[r2SCAN ΔSCF] amorphous Ga-Zn oxide (Ga:Zn = 1:5), Zn atom (neighbours O at 1.87, 2.00 and 2.31 Å; H at 1.54 Å; nearest metal Ga at 2.82 Å; 1.54 Å from the defect) at interstitial H (charge -1; as H on metal; nearest metals Zn at 1.5 Å, Zn at 2.0 Å, Zn at 2.7 Å, Zn at 2.8 Å and Zn at 3.0 Å) (remark: not checked against measurements; a learned potential made the glass; usually not the lowest form at this charge; without the cell's charged background, about 0.2 eV higher per unit of positive charge): core-level Zn 2p binding-energy shift (relative to its element's mean in the defect-free film) = 0.23 eV
[r2SCAN+rVV10] one strontium atom on an unsupported GaS monolayer with one sulfur vacancy on the upper side, transition state for permeation through the layer: deformation energy of the sheet = 5.13 eV
[rev-vdW-DF2] TiF4 coadsorbed with a pre-existing N(CH3)2 adlayer (3.7 per nm²) on Si-terminated C54-TiSi2(111), surface cell area 1.36 nm² (remark: this method missed its lab check on clean surfaces): adsorption energy (negative if bound) = -0.36 eV, change in adsorption energy from the clean surface (positive if weaker) = -0.14 eV
[PBE0-D3(BJ)/SMD//B3LYP-D4] joint HF–H3PO4 attack on the Si-O bond of Si(OH)F2-OH in water, associative mechanism, 3 additional explicit waters, preformed etchant complex at 1 mol/L (remark: this method missed its lab check): Gibbs energy of the reactant complex relative to the separated reactants (25 °C) = 16.5 kJ/mol, Gibbs energy of the first transition state relative to the separated reactants (Si-F forms, 25 °C) = 34.5 kJ/mol, Gibbs energy of the first intermediate relative to the separated reactants (adduct, 25 °C) = 2.9 kJ/mol, Gibbs energy of the second transition state relative to the separated reactants (H transfer, 25 °C) = 13.3 kJ/mol, Gibbs energy of the second intermediate relative to the separated reactants (adduct, 25 °C) = 11.8 kJ/mol, Gibbs energy of the product complex relative to the separated reactants (25 °C) = 7.2 kJ/mol